First-principles data

According to MACE-MPA-0 (machine-learned potential), Al2S3 (dialuminum trisulfide) [#167] (remark: without LO-TO splitting) has an ω_max(Γ) of 373 cm⁻¹.